Simulation summary

crystal  symmetry  system  method  result
GePdSc  P6̄2m, No. 189  -  DFT (PBEsol)  average volume per atom 16.7 A^3/atom
HW  P6₃/mmc, No. 194  (0001) in-plane biaxial strain of -1.5%  HISS+SOC  minimum optical phonon frequency ω_min at the Γ point (imaginary modes negative) 159.2 cm^-1